Calculated properties

We ran PBEsol on the point defect Sr_Sc in ScAlO3 perovskite (1-in-8 replacement) and found that its total spin magnetic moment of the cell is 0.931 μ_B and its largest local spin magnetic moment μ_spin is 0.118 μ_B.
We ran LDA on the neutral point defect V_Ga in GaAl2As3 (Cmc21, #36) (supercell of 72 atoms) (remark: doubtful: the moment doesn't fit the electron count, so bands are partly filled on this k-mesh) and found that its total spin magnetic moment of the cell is 1.325 μ_B and its largest local spin magnetic moment μ_spin is 0.475 μ_B.
When Te substituting for Se (3-fold site) in Na2TaVSe4 (P-6m2) (1 in 16) is calculated with mTASK, the total spin magnetic moment of the cell is 8.092 μ_B and the largest local spin magnetic moment μ_spin is 2.448 μ_B.
When the point defect Li_Si in scheelite-type ZrSiO4 (1-in-4 replacement) is calculated with OFR2, the total spin magnetic moment of the cell is 3 μ_B and the largest local spin magnetic moment μ_spin is 0.559 μ_B.
We ran r2SCAN+rVV10 on the neutral point defect V_Si in Sr2MnSi2O7 melilite (supercell of 48 atoms) and found that its total spin magnetic moment of the cell is 16 μ_B and its largest local spin magnetic moment μ_spin is 3.411 μ_B.
We ran r2SCAN on the point defect Se_Cl in double perovskite Cs2NaBiCl6 (1-in-18 replacement) and found that its total spin magnetic moment of the cell is 1 μ_B and its largest local spin magnetic moment μ_spin is 0.692 μ_B.
We ran r2SCAN on the neutral point defect V_Sn in Ni2ZrSnO6 (R3, #146) (supercell of 40 atoms) (remark: not the ground state) and found that its total spin magnetic moment of the cell is 12 μ_B and its largest local spin magnetic moment μ_spin is 1.636 μ_B.
When the point defect Au_Cd (site 1 of 3) in ordered Mg0.25Cd0.75S (P3m1, #156) (1-in-12 replacement) is calculated with WC (remark: doubtful: the moment doesn't fit the electron count, so bands are partly filled on this k-mesh), the total spin magnetic moment of the cell is 0.556 μ_B and the largest local spin magnetic moment μ_spin is 0.155 μ_B.
We ran PBEsol+U on the point defect Pb_Ag in Ag2Cr2O7 (C2/m, #12) (1-in-6 replacement) and found that its total spin magnetic moment of the cell is 1 μ_B and its largest local spin magnetic moment μ_spin is 0.563 μ_B.
We ran HSE06 on the neutral point defect V_Si in ordered Ge0.8Si0.2 (I41/amd, #141) (supercell of 50 atoms) (remark: doubtful) and found that its total spin magnetic moment of the cell is 2 μ_B.
When P substituting for S (site 2 of 2) in Sr5S4Se (C2/m) (1 in 12) is calculated with r2SCAN+D4, the total spin magnetic moment of the cell is 1 μ_B and the largest local spin magnetic moment μ_spin is 0.654 μ_B.
When the neutral point defect Na_i in beta-NaN3 (supercell of 32 atoms) is calculated with LDA (remark: doubtful), the total spin magnetic moment of the cell is 0.063 μ_B and the largest local spin magnetic moment μ_spin is 0.007 μ_B.